First-principles data

r²SCAN+D3(BJ)-ATM run on ordered LaP0.2As0.8 (Immm), (010) surface plane, film 6.1 angstroms in thickness finished: surface formation energy = 0.7 J m⁻²
DFT-PBEsol run on NaNdSe2 (R-3m) finished: largest local spin magnetic moment μ_spin = 3.066 μ_B